DFT results

At the r²SCAN level, MgTeO4 [No. 13] shows an electron–LO-phonon coupling constant αe of 1.50, an electron polaron binding energy Ep of 114 meV, a polaron-renormalized electron effective mass of 0.52 m_e, a Frohlich coupling strength for holes of 5.40, a stabilisation energy of the hole polaron of 440 meV and a mean LO phonon frequency ωLO of 75 meV. At the r2SCAN+rVV10 and r2SCAN level, BiSbS3 [Pnma] shows an electron–LO-phonon coupling constant αe of 1.17, an electron polaron binding energy Ep of 29 meV, a polaron-renormalized electron effective mass of 0.43 m_e and a mean LO phonon frequency ωLO of 26 meV.